compound; space group; case; method; remark; result
Ru2PAs; Pmc21; -; PW91; -; average DOS within approximately ±0.2 eV of the Fermi level 0.539 states/eV per atom
orthorhombic CrTiHfN₃; Imm2, orthorhombic; +1% biaxial strain parallel to (001); BLYP; -; "average DOS within approximately ±0.2 eV of the Fermi level 0.380 states/eV per atom; spin polarization near the Fermi level -20.81 %; maximum local spin moment 2.205 Bohr magnetons"
monoclinic AlBNSb; Cm, monoclinic; -; vdW-DF-cx; -; average DOS within approximately ±0.2 eV of the Fermi level 0.296 states/eV per atom
rhombohedral IrPt₂NiSi₂; R3̄m, rhombohedral; under an applied pressure of 4 GPa; r²SCAN+rVV10; -; average DOS within approximately ±0.2 eV of the Fermi level 0.580 states/eV per atom
cubic YTl₃; Pm3̄m, cubic; fixed YIn₃ cell; WC; -; average DOS within approximately ±0.2 eV of the Fermi level 0.422 states/eV per atom
rhombohedral Ga₂Se₃; R3̄m, rhombohedral; -; PBE+D3(BJ); -; average DOS within approximately ±0.2 eV of the Fermi level 0.189 states/eV per atom
CaF2-type NiSi₂; -; -; vdW-DF-cx; -; "average DOS within approximately ±0.2 eV of the Fermi level 0.297 states/eV per atom; mean magnitude of the group velocity on the Fermi surface 6.965 10⁵ m/s"
tetragonal Ru₂IrNi₂Al₅; P4mm, tetragonal; -; DFT-PBEsol; -; average DOS within approximately ±0.2 eV of the Fermi level 0.452 states/eV per atom
Ti3Nb2N5; R-3m; -; DFT-PBE; -; average DOS within approximately ±0.2 eV of the Fermi level 0.415 states/eV per atom
tetragonal ordered Zr₀.₂Hf₀.₈N; I4/m, tetragonal; -; DFT-PBEsol; doubtful; average DOS within approximately ±0.2 eV of the Fermi level 0.303 states/eV per atom
tetragonal NiCu₂Zn; P4/mmm, tetragonal; -; DFT-PBE; -; "average DOS within approximately ±0.2 eV of the Fermi level 0.277 states/eV per atom; mean magnitude of the group velocity on the Fermi surface 6.363 10⁵ m/s"
NiSi; Pmmn; -0.75% uniaxial strain along [100]; TPSS; -; "average DOS within approximately ±0.2 eV of the Fermi level 0.271 states/eV per atom; mean magnitude of the group velocity on the Fermi surface 5.917 10⁵ m/s; total energy per atom referenced to zero strain 0.207 meV atom⁻¹; longitudinal stress in uniaxial tension (+) or compression (−) -0.578 GPa"
orthorhombic AuGa₃; Amm2, orthorhombic; +1.5% biaxial strain parallel to (001); DFT-PBE; -; average DOS within approximately ±0.2 eV of the Fermi level 0.366 states/eV per atom
WVS₄; -; 2D form, both in-plane lattice constants changed by +1.5%; WC; -; average DOS within approximately ±0.2 eV of the Fermi level 0.479 states/eV per atom
Pt2SeTe; -; sheet; DFT-PBEsol; -; average DOS within approximately ±0.2 eV of the Fermi level 0.576 states/eV per atom
PdAg2Cu3Sn2; Pm; -; TPSS; -; average DOS within approximately ±0.2 eV of the Fermi level 0.312 states/eV per atom
rhombohedral SrAg₂ZrSn₂; R3m, rhombohedral; +1.6% biaxial strain parallel to (0001); AM05; -; "average DOS within approximately ±0.2 eV of the Fermi level 0.192 states/eV per atom; total energy per atom referenced to zero strain 4.934 meV atom⁻¹; ⟨σ∥⟩ (tension positive) 1.875 GPa"
rhombohedral RuNiSi₄; R3̄m, rhombohedral; -; WC; -; average DOS within approximately ±0.2 eV of the Fermi level 0.347 states/eV per atom
trigonal TaNbN; P31m, trigonal; -; DFT-PBEsol; -; average DOS within approximately ±0.2 eV of the Fermi level 0.362 states/eV per atom
tetragonal Hf₂Ru₃N₅; I4/mmm, tetragonal; -; SCAN; -; "average DOS within approximately ±0.2 eV of the Fermi level 0.874 states/eV per atom; maximum local spin moment 0.002 Bohr magnetons"
cubic Ni₂CuSb; Fm3̄m, cubic; -; DFT-r2SCAN; -; "average DOS within approximately ±0.2 eV of the Fermi level 0.496 states/eV per atom; mean magnitude of the group velocity on the Fermi surface 6.416 10⁵ m/s"
Nb3Co3Ge2Si; P-62m; -3% biaxial strain in the (10-10) plane; DFT-PBEsol; -; "average DOS within approximately ±0.2 eV of the Fermi level 0.839 states/eV per atom; spin polarization near the Fermi level -11.46 %; maximum local spin moment 0.191 Bohr magnetons; total energy per atom referenced to zero strain 28.98 meV atom⁻¹; ⟨σ∥⟩ (tension positive) -11.16 GPa"
rock-salt YS; -; -; WC; -; "average DOS within approximately ±0.2 eV of the Fermi level 0.457 states/eV per atom; mean magnitude of the group velocity on the Fermi surface 8.691 10⁵ m/s"
Nb2SiC; P4/mmm; +2% biaxial strain in the (001) plane; DFT-r2SCAN; -; "average DOS within approximately ±0.2 eV of the Fermi level 0.521 states/eV per atom; mean magnitude of the group velocity on the Fermi surface 5.859 10⁵ m/s"
hexagonal LuSi₂; -; +1% biaxial strain parallel to (0001); DFT-PBE; -; "average DOS within approximately ±0.2 eV of the Fermi level 0.526 states/eV per atom; mean magnitude of the group velocity on the Fermi surface 7.062 10⁵ m/s; total energy per atom referenced to zero strain 1.685 meV atom⁻¹; ⟨σ∥⟩ (tension positive) 1.809 GPa"
hexagonal Cu₆ZnGe; P6̄m2, hexagonal; uniaxial strain ε = +2% along [0001]; DFT-PBE; -; average DOS within approximately ±0.2 eV of the Fermi level 0.300 states/eV per atom
cubic CuZnAs; F4̄3m, cubic; +1% biaxial strain parallel to (001); DFT-PBEsol; -; "average DOS within approximately ±0.2 eV of the Fermi level 0.117 states/eV per atom; total energy per atom referenced to zero strain 0.378 meV atom⁻¹; ⟨σ∥⟩ (tension positive) 0.297 GPa"
rhombohedral Ti₄C₃; R3̄m, rhombohedral; +3% biaxial strain parallel to (101̄0); DFT-PBEsol; -; "average DOS within approximately ±0.2 eV of the Fermi level 0.723 states/eV per atom; total energy per atom referenced to zero strain 9.314 meV atom⁻¹; ⟨σ∥⟩ (tension positive) 3.615 GPa"
YAu2Tl; Fm-3m; at 1.5 GPa; DFT-PBEsol; -; "average DOS within approximately ±0.2 eV of the Fermi level 0.416 states/eV per atom; mean magnitude of the group velocity on the Fermi surface 8.869 10⁵ m/s"
NaCl-type ScAs; -; -; DFT-PBEsol; -; "average DOS within approximately ±0.2 eV of the Fermi level 0.138 states/eV per atom; unscreened plasma energy averaged over polarisation directions 3.150 eV; ρ0λ averaged over transport directions 36.97 10⁻¹⁶ Ω m²"
orthorhombic RuMnO₄; Cmmm, orthorhombic; -; DFT-PBEsol; doubtful; "average DOS within approximately ±0.2 eV of the Fermi level 0.508 states/eV per atom; spin polarization near the Fermi level 25.79 %; maximum local spin moment 2.328 Bohr magnetons"
cubic BiSi₃; Im3̄m, cubic; -; DFT-r2SCAN; -; average DOS within approximately ±0.2 eV of the Fermi level 0.526 states/eV per atom